Simulation summary

formula & space group & theory & remark & heat of formation [eV/atom] & observed \\
\hline
rock-salt TiC & - & PET-OMat-S (machine-learned potential) & - & -0.87 & formation enthalpy -184.1 kJ/mol, or -0.954 eV/atom (298.15 K, oxygen bomb calorimetry) \\
Na2FBr & No. 123 & PET-MAD-S 1.6 (machine-learned potential) & - & -2.21 & - \\
AlGaAu3La & No. 10 & DFT (PBEsol) & doubtful: it includes the strain energy of another functional's geometry & -0.64 & - \\
MoWS4 & No. 187 & r2SCAN+D3(BJ)-ATM & - & -1.03 & - \\
Fe2P3O10 & No. 11 & PBE+U & - & -2.40 & - \\
Hf2N2O & I4/mmm & SevenNet-l3i5 (machine-learned potential) & - & -2.27 & - \\
SnAlAg2 & No. 187 & DFT (PBEsol) & - & 0.05 & - \\
Co2PtGe & Fm-3m & SevenNet-l3i5 (machine-learned potential) & - & -0.09 & - \\
SnGe2SiO8 & Cmm2 & DFT (PBEsol) & - & -1.98 & - \\
PdFeGeSi & No. 4 & DFT (PBEsol) & doubtful: it includes the strain energy of another functional's geometry & -0.29 & - \\
GeSi5 & No. 156 & PBE+rVV10L & - & 0.01 & - \\
half-Heusler SnNiTh & - & SevenNet-l3i5 (machine-learned potential) & - & -0.70 & - \\